{"compound": "an O vacancy in amorphous InGaZnO4 (cooled at 270 K/ps)", "system": "168-atom sample no. 8", "method": "HISS + transition-state theory with r2SCAN prefactors", "remark": "a learned potential made the glass; not checked against measurements; corrected for the glass's own relaxation", "log D (base 10, D in cm²/s) at 100 °C with E_F pinned at the CBM and trapping in the 0 charge state": -22.6, "log D (base 10, D in cm²/s) at 200 °C with E_F pinned at the CBM and trapping in the 0 charge state": -18.1, "log D (base 10, D in cm²/s) at 300 °C with E_F pinned at the CBM and trapping in the 0 charge state": -15.2, "log D (base 10, D in cm²/s) at 400 °C with E_F pinned at the CBM and trapping in the 0 charge state": -13.2}